DFT results

Rb3SiTe3 in C2/m, No. 12 was studied in HSE, where its theoretical E_g^dir equals 2.862 eV.
Within GGA-PBEsol, Sr2Nb2O7 in Cmc21 is found to have an electron effective mass m* of 0.89 m0.